formula & symmetry & system & method & remark & result \\
\hline
vitreous Al3O3N & - & reaction Al-O + HBr → Al-Br + H-O of one molecule with one Al-O bond, at one 1.76 Å bond picked as typical, with the attacked Al bonded to 2 O and 2 N, and the leaving O to 3 Al at angles of 93° and 137° to the bond & r²SCAN on r²SCAN+rVV10 geometries & the same calculation in r2SCAN+rVV10 missed its lab check on reaction energies; a learned potential made the glass; other bonds change too; the search is unsure in glasses with a metal; the attacked bond doesn't fully break & energy change on reaction, starting from the free gas and the gas-free glass (negative when favoured) 3.40 eV \\
Ge monomer on bare RuAl(110) & - & - & transition-state theory on rev-vdW-DF2 & the same calculation in r2SCAN+rVV10 missed its lab check on barriers; the prefactor is assumed, and may be tenfold off & single-path hopping rate in the most favourable direction at 25 °C 0.00083 s⁻¹; single-path hopping rate in the most favourable direction at 100 °C 1.3 s⁻¹; single-path hopping rate in the most favourable direction at 250 °C 6000 s⁻¹; single-path hopping rate in the most favourable direction at 400 °C 640000 s⁻¹ \\
OH-terminated α-cristobalite SiO2(101) with 4.9 single Si-OH groups per nm² & - & band of the O-H stretch of weakly hydrogen-bonded OH bonded to Si (the lower in wavenumber of 2 such; one mode per cell) at the reacting site before the step In-O-H* + HfCl4 → In-O-HfCl3* + HCl (earlier: InMe3 binds at O-H and loses Me as CH4, then H2O replaces the grafted group's Me with OH, releasing CH4 (twice)), 1.6 nm² cell & r²SCAN+rVV10 & such values missed their lab check in r2SCAN+rVV10 & band position (harmonic approximation) 3715 1/cm; harmonic wavenumber with deuterium substituted for hydrogen 2705 1/cm \\
InGaZnO4 & P2/m & N on O's site next to Zn on Ga's site, with its cations ordered, on the O site with 2 Ga + 2 Zn neighbours at a mean 1.99 Å, net spin 2 μB at charge 0 and 1 μB at charge -1, in a metastable form at charge -1 & HSE06 hybrid DFT & one charge is never the lowest (negative U); the pair isn't bound at some charges & offset ΔQ of the potential energy curve minima for charge states 0 and -1 2.10 amu^½ Å; ΔR_max between charge states 0 and -1 0.11 angstrom \\
rutile (TiO2) & - & Pt_Ti center, charge +1, spin 1/2, about C1 symmetry, nucleus: Ti with 6 O at 1.82 to 2.12 Å, 2.12 Å from the atom with the most spin & HSE06 hybrid DFT & - & site spin magnetisation (Voronoi-cell integration) -0.012 electrons; s-orbital spin population in the atom's PAW sphere -0.001 electrons; p-orbital spin population in the atom's PAW sphere -0.002 electrons; d contribution to the site's PAW-sphere spin magnetisation -0.010 electrons \\
Si2H6* → 2 SiH3* at Si-terminated C54-TiSi2(111) covered beforehand by 10.3 CH3 per square nanometre & - & 1.36 nm² cell & harmonic transition-state theory on rev-vdW-DF2 & this method missed its lab check on clean surfaces' barriers; the layer has a lower arrangement that the search missed; the barrier may be too high, as the path starts above the reactants' lowest state; the surface itself rearranges; the program warned about an electronic state; counts from the reactant's rearranged layer; the top may be too high, as its layer is in a higher form than the reactant's; may include a further rebuilding of the surface; the barrier may be too low, as DFT didn't follow the whole path & log10 γ (reaction probability per gas-phase collision with the surface, no blocking by the layer, 300 °C) -26.9 \\
amorphous Ga-Zn mixed oxide with a molar Ga-to-Zn ratio of 1:2 & - & O atom (bonded to 1 Ga and 3 Zn; 3.11 Å from the defect) at interstitial H (charge +1; as a hydroxyl; nearest metals Ga at 2.4 Å, Zn at 2.5 Å, Zn at 2.5 Å, Zn at 2.7 Å and Zn at 2.7 Å) & r2SCAN meta-GGA & such values missed their lab check; a learned potential made the glass; includes a lasting rearrangement of the glass & C_Q(¹⁷O) -3.00 MHz; asymmetry ηQ of the quadrupole coupling tensor 0.14 \\
reaction Ni(CH2CHCH2)(Cp)* → Ni(Cp)* + CH2CHCH2* on Ni/Si-terminated NiSi(111) precovered with 4.3 I per nm² & - & 1.16 nm² cell & harmonic transition-state theory on r²SCAN+rVV10//rev-vdW-DF2 & the same calculation in rev-vdW-DF2 missed its lab check on clean surfaces' barriers; the layer rearranges into a higher form than its reference, and a lower one may exist; any barrier to entering the layer is left out; may be too fast, as any rise to the separated fragments isn't counted & log10 γ (reaction probability per gas-phase collision with the surface, no blocking by the layer, 300 °C) -6.4 \\
GaAlSb2 & P-4m2 & interstitial B, an ordered alloy & DD-RSH-CAM & - & shortest B–Ga separation, defect charge -1 2.04 angstrom \\
amorphous In-Zn mixed oxide with a molar In-to-Zn ratio of 5:1 & - & In atom (bonded to 5 O; to 6 O without the defect; 3.64 Å from the defect) at interstitial H (charge -1; as a hydroxyl; nearest metals In at 2.6 Å, In at 2.7 Å, In at 2.7 Å, In at 3.0 Å and In at 3.1 Å) & HSE06 on r²SCAN geometries & such values missed their lab check, which had only other elements; a learned potential made the glass; it may ionize in a larger cell; metals trap two of the electrons, and in HSE06 such forms are almost never as stable as charge +1; includes a lasting rearrangement of the glass & C_Q(¹¹⁵In) 201 MHz \\
N2O* → NO* + N* on Cp-precovered Rh(111) (1.9 Cp/nm²) & - & 1.57 nm² cell & harmonic transition-state theory on rev-vdW-DF2 & this method missed its lab check on clean surfaces' barriers & lg(k_fwd/s⁻¹) at 200 °C 9.5; lg(k_fwd/s⁻¹) at 300 °C 10.2; lg(k_fwd/s⁻¹) at 400 °C 10.6; log10 of the site-normalized backward rate constant in s⁻¹ at unit coverages, 300 °C -5.4; log10 γ (reaction probability per gas-phase collision with the surface, no blocking by the layer, 300 °C) -0.1 \\
clean (111) surface of iridium & - & C atom (bonded to N and 3 C; one of 2 alike) of intact adsorbed W(NtBu)2(NMe2)2, coverage 0.63 per nm² & RPBE ΔSCF on r²SCAN+rVV10 geometries & its lab check passed, but had no case like this; a charge-transfer final state, so the main line may lie higher & binding energy of the C 1s photoemission line (zero at the Fermi level, calibrated using one measured line) 286.14 eV \\
diffusion of the pair of substitutional Cu and a vacancy on Ta sites in bulk WC-type TaN & - & - & r2SCAN meta-GGA & not checked against measurements; not relaxed in its magnetic state & migration activation energy 2.97 eV \\
the gas-phase protolysis GeCl4 + (CH3)2NNH2 → GeCl3NHN(CH3)2 + HCl & - & - & ωB97M-V//ωB97X-D3(BJ) & this method missed its lab check on activation energies & Δ‡H at 298 K (singlet PES, referenced to separated reactants) 55.7 kJ mol⁻¹ \\
ZrC & Fm-3m & tungsten diffusing by the vacancy mechanism, on Zr's site, paired with a vacancy of Zr & PBEsol on r²SCAN geometries & not checked against measurements & solute–vacancy binding energy (positive = attractive) 0.67 eV \\
V_O with added S near the a-Al2O3/a-InGaZn4O7 interface & - & 0.2 Å into the amorphous Al2O3 from interface 1 & HISS & one site in one model; shallow levels aren't counted; the passivant doesn't stay bonded at the defect; includes a wider rearrangement of the stack; a more oxidized form may be more stable; a charge that is stable in HSE06 wasn't tried in r2SCAN & lowest-formation-energy charge state with the Fermi level at the valence band edge of amorphous InGaZn4O7 6 e \\